## Cu11Ga3 in Pm, Cd substituting for Ga (site 1 of 2), 1 in 6
OFR2 results
remark: doubtful: it includes the strain energy of another functional's geometry
substitution energy: 0.77 eV